Calculated properties

## Bi9Te (space group Pmma)
r2SCAN+rVV10, from the optical spectrum results
plasma energy of the free electrons: 4.60 eV

## Se4 Zr3 (space group No. 65)
r2SCAN+rVV10, from the optical spectrum results
plasma energy of the free electrons: 4.58 eV

## B2 PdCu (space group No. 221)
r2SCAN, from the optical spectrum results
plasma energy of the free electrons: 6.04 eV

## Al3 N16 Zr10 (space group No. 166)
r2SCAN, from the optical spectrum results
plasma energy of the free electrons: 2.16 eV

## Au4 Cs1 (space group No. 69)
r2SCAN, from the optical spectrum results
plasma energy of the free electrons: 5.32 eV

## Cu1 Mn4 Na1 Te6 (space group No. 8), wavelength: 633, thickness: 10
r2SCAN, from the optical spectrum results
plasma energy of the free electrons: 1.53 eV

## Ga1 Ni2 Sc7 (space group No. 137), wavelength: 633, thickness: 10
r2SCAN, from the optical spectrum results
plasma energy of the free electrons: 0.85 eV

## Nb1 Os4 Rh1 Sc4 (space group No. 83)
r2SCAN, from the optical spectrum results
plasma energy of the free electrons: 5.61 eV

## K5 O2 Sr2 (space group No. 123), wavelength: 633, thickness: 10
r2SCAN, from the optical spectrum results
plasma energy of the free electrons: 3.17 eV

## Cu2 In3 Sn1 (space group No. 42)
r2SCAN, from the optical spectrum results
plasma energy of the free electrons: 7.57 eV

## K2C6F (space group P-3m1)
r2SCAN, from the optical spectrum results
plasma energy of the free electrons: 4.12 eV

## Ge1 In8 O8 (space group No. 225), wavelength: 633, thickness: 10
PBEsol, from the optical spectrum results
plasma energy of the free electrons: 2.56 eV

## Al1 Ge1 Pd1 (space group No. 38)
r2SCAN, from the optical spectrum results
plasma energy of the free electrons: 4.66 eV

## Ge2 N8 Ti5 (space group No. 65)
r2SCAN, from the optical spectrum results
plasma energy of the free electrons: 3.57 eV

## Ga2 Na1 Ni1 (space group No. 63)
r2SCAN+rVV10, from the optical spectrum results
plasma energy of the free electrons: 5.05 eV

## Zr5N6 (space group C2/m)
r2SCAN, from the optical spectrum results
plasma energy of the free electrons: 4.51 eV